{"compound": "Hf2SnGeO8", "space_group": "No. 47", "method": "r2SCAN", "electron effective mass [m_e]": 0.39}
{"compound": "Cs2H2Te", "space_group": "No. 15", "system": "-1% equibiaxial strain in (010)", "method": "HSE06", "electron effective mass [m_e]": 0.56}
{"compound": "Sr4As2ClBr", "space_group": "No. 1", "method": "r2SCAN", "electron effective mass [m_e]": 0.45}
{"compound": "ScBN2", "space_group": "No. 156", "method": "MGGAC", "remark": "doubtful", "electron effective mass [m_e]": 0.99}